Na₄OI₂ [I4/mmm, No. 139] by r²SCAN → electronic permittivity 3.21, lowest optical vibration 55 cm⁻¹, highest vibration at Γ, with the longitudinal shift 425 cm⁻¹, frequency of Na in step with its own copies 176 cm⁻¹
LaCuAsI [P-3m1, No. 164] by r²SCAN → electronic permittivity 8.55, lowest optical vibration at Γ -16 cm⁻¹, highest vibration at Γ, with the longitudinal shift 210 cm⁻¹
TaO₂(ClO₂) [P2₁, No. 4] by r²SCAN → electronic permittivity 3.91, lowest optical vibration at Γ 49 cm⁻¹, highest vibration at Γ, with the longitudinal shift 945 cm⁻¹, total width of the hyperbolic ranges 611 cm⁻¹, lowest polar vibration 80 cm⁻¹
NbBO₄ [I4₁/amd, No. 141] by r²SCAN → electronic permittivity 5.45
copper germanium sulfide [Cmc2₁, No. 36] by r²SCAN → electronic permittivity 10.22, lowest optical vibration at Γ 64 cm⁻¹, highest vibration at Γ, with the longitudinal shift 418 cm⁻¹
BaCd2I2Br4 [I4/mmm] by r²SCAN → electronic permittivity 4.31
LiBeP [P6₃/mmc, No. 194] by HSE06 → electronic permittivity 8.44, lowest optical vibration at Γ 115 cm⁻¹, highest vibration at Γ, with the longitudinal shift 758 cm⁻¹
BaW₂TeO₉ [P2₁, No. 4] by r²SCAN → electronic permittivity 4.16, lowest optical vibration at Γ 44 cm⁻¹, highest vibration at Γ, with the longitudinal shift 954 cm⁻¹, mean frequency of the polar vibrations 92 cm⁻¹
NbO(AsO₄) [P4/n, No. 85] by r²SCAN → electronic permittivity 4.07, lowest optical vibration at Γ 96 cm⁻¹, highest vibration at Γ, with the longitudinal shift 1018 cm⁻¹, mean frequency of the polar vibrations 281 cm⁻¹
ThCu2P2 [P-3m1] by r²SCAN → electronic permittivity 21.17
Rh2O3(II)-type alumina by r²SCAN → electronic permittivity 3.18, lowest optical vibration at Γ 214 cm⁻¹, highest vibration at Γ, with the longitudinal shift 901 cm⁻¹, mean frequency of the polar vibrations 413 cm⁻¹ [expt.: Al2O3 (phase not stated): electronic permittivity 3.13]
BaPbHf₂S₆ [Pmn2₁, No. 31] by r²SCAN → electronic permittivity 8.80